DFT results

Q: What does RPA@r2SCAN give for L12 NbZn3 (Pm-3m)?
A: The ΔHf is -0.20 eV atom⁻¹.

Q: What does PBEsol give for Li2GeMoN4 (I-4) (remark: doubtful: two programs disagree under PBEsol)?
A: The ΔHf is -0.50 eV atom⁻¹.